First-principles data

At the r²SCAN+U level, the (310) surface of GdYV2O8 (I-4m2) shows a surface formation energy of 0.79 J m-2.

At the DFT (r2SCAN) level, the (100) surface plane of TcNb8 (I4/mmm) shows a surface formation energy of 2.61 J m-2.